Calculated properties

Mn2FeBr3Cl3 (space group Pmn21) | r2SCAN+U | computed band gap 2.67 eV